DFT results

1. tetragonal GeSe2 (space group I-42d), Ge-site C (CGe), 1 in 10: r2SCAN+D3(BJ) ΔE_sub 3.3 eV
2. monoclinic La5Ga2 (space group C2/c), Ga-site In (InGa), 1 in 8: GGA-PBEsol ΔE_sub 0.1 eV
3. tetragonal RuPtNi2Al4 (space group P4/mmm), Ni-site Cu (CuNi) (site 1 of 2), 1 in 8: DFT-LDA (remark: doubtful: it includes the strain energy of another functional's geometry) ΔE_sub 0.9 eV
4. trigonal TaNb7N4 (space group P3m1), N-site B (BN) (site 2 of 4), 1 in 16: HSE06 hybrid DFT (remark: doubtful) ΔE_sub 0.7 eV